* NH2 adsorbed on Al/Rh-terminated RhAl(110): r²SCAN+rVV10//rev-vdW-DF2 (remark: the same calculation in rev-vdW-DF2 missed its lab check) formation energy relative to NH3(g) and H2(g) -0.58 eV
* the reaction CH3CH* → CH3C* + H* on Si-terminated tetragonal WSi2(112): harmonic transition-state theory on rev-vdW-DF2 (remark: this method missed its lab check on barriers) log10 of the backward rate constant in site⁻¹ s⁻¹ at 300 °C and unit coverages 3.8
* gas-phase dissociation nPr⁻ → CH3CH2CH⁻ + H, parent molecule: propyl radical: ωB97M-V//ωB97X-D3(BJ) (remark: not checked against measurements; the ion is at best metastable) ΔE of dissociation at 0 K 4.00 eV
* Rh(CH3)(CO)2* → Rh(CO)2* + CH3* on Rh(111): RPBE//rev-vdW-DF2 reaction barrier measured from the adsorbed reactant 0.44 eV
* gas-phase fragmentation of the rearranged S3⁺ cation to S2⁺ and atomic sulfur, parent molecule: trisulfur: ωB97M-V//ωB97X-D3(BJ) (remark: not checked against measurements) ΔE of dissociation at 0 K 2.87 eV
* reaction N(CH3)2* → CH3NCH2* + H* on Si-terminated tetragonal MoSi2(112) precovered with 1.6 N(CH3)2 per nm², periodic surface cell of 1.24 square nanometres: rev-vdW-DF2 (remark: this method missed its lab check on clean surfaces' barriers) reaction barrier measured from the adsorbed reactant 1.16 eV, transition-state energy relative to the separately adsorbed products 0.83 eV, ETS(covered) − ETS(clean), both relative to the gas phase 0.15 eV
* a-In–Ga–Zn–O with cation ratio In:Ga:Zn = 2:1:3, O atom (bonded to 2 In and 2 Zn at 1.98 to 2.21 Å) (the higher in coupling of 2 such), quenched structure 2, no defects: LAK on r²SCAN geometries (remark: such values missed their lab check; a learned potential made the glass) ¹⁷O NMR quadrupolar coupling parameter C_Q -1.44 MHz
* rutile MgF2 (P42/mnm), interstitial As: DD-RSH-CAM (remark: a lower state may be missing; the host's gap may be too wide; this method missed its lab check) (+3/+2) charge transition level above the VBM 6.90 eV, (+3/+2) charge transition level below the CBM 7.30 eV, (+2/+1) charge transition level above the VBM 7.67 eV, (+2/+1) charge transition level below the CBM 6.54 eV, (+1/0) charge transition level above the VBM 9.53 eV, (+1/0) charge transition level below the CBM 4.68 eV